{"formula": "dissociation of adsorbed HCOOH into adsorbed HCOO and H on N(CH₃)₂-precovered Mo(110) (4.5 N(CH₃)₂ per nm²)", "case": "slab cell with a surface area of 1.12 nm²", "xc": "harmonic transition-state theory on r²SCAN+rVV10//rev-vdW-DF2", "remark": "the same calculation in rev-vdW-DF2 missed its lab check on clean surfaces' barriers; the layer rearranges into a higher form than its reference, and a lower one may exist; the barrier may be too high, as the path starts above the reactants' lowest state", "log10 of the forward rate constant in s⁻¹ (200 °C)": 9.2, "log10 of the forward rate constant in s⁻¹ (300 °C)": 9.9, "log10 of the forward rate constant in s⁻¹ (400 °C)": 10.5}
{"formula": "O₂(ads) → 2 O(ads) on Ir(111) with 7.8 preadsorbed Cl atoms per nm²", "case": "slab cell with a surface area of 1.03 nm²", "xc": "harmonic transition-state theory on RPBE//rev-vdW-DF2", "remark": "the layer rearranges into a higher form than its reference, and a lower one may exist; the search may have missed a lower arrangement of the layer", "log10 of the forward rate constant in s⁻¹ (200 °C)": 11.2, "log10 of the forward rate constant in s⁻¹ (300 °C)": 11.5, "log10 of the forward rate constant in s⁻¹ (400 °C)": 11.8, "log10 of the backward rate constant in s⁻¹ (300 °C, per site at unit coverages)": 4.1}
{"formula": "carbon-depositing step CCHCHCC* → CCHCHC* + C* on the (100) face of rhodium", "xc": "harmonic transition-state theory on optB88-vdW//rev-vdW-DF2", "remark": "the same calculation in rev-vdW-DF2 missed its lab check on barriers", "log10 of the forward rate constant in s⁻¹ (200 °C)": 2.1, "log10 of the forward rate constant in s⁻¹ (300 °C)": 3.8, "log10 of the forward rate constant in s⁻¹ (400 °C)": 5.1, "log10 of the backward rate constant in s⁻¹ (300 °C, per site at unit coverages)": -3.6}
{"formula": "reaction Ru(CH2CHCHCH2)(PhEt)* → Ru(CH2CHCHCH)(PhEt)* + H* on Ru(0001) precovered with 7.5 CO per nm²", "case": "1.59 nm² cell, PhEt: ethylbenzene", "xc": "harmonic transition-state theory on rev-vdW-DF2", "remark": "this method missed its lab check on clean surfaces' barriers; an adsorbate's ring lies on the surface, and has nearly left its metal; an adsorbed state may be short-lived; may be too fast, as any rise to the separated fragments isn't counted", "log10 of the forward rate constant in s⁻¹ (200 °C)": 10.6, "log10 of the forward rate constant in s⁻¹ (300 °C)": 11.2, "log10 of the forward rate constant in s⁻¹ (400 °C)": 11.6}